Formula  System  Functional  Remark  Adsorbate-induced VL shift vs. the surface before adsorption [eV]
amorphous SiO2 with a surface OH density of 4.1 nm⁻²  adsorbed product of the step O-H* + O-Si(OEt)3* → (O)2Si(OEt)2* + EtOH (earlier: Si(OEt)4 binds at O-H and loses OEt as EtOH), coverage 0.69 per nm²  r2SCAN on r2SCAN+rVV10 geometries  one small patch, and a learned potential made the glass; the surface is metastable, as it has a lower form; the product may have lower forms  -0.38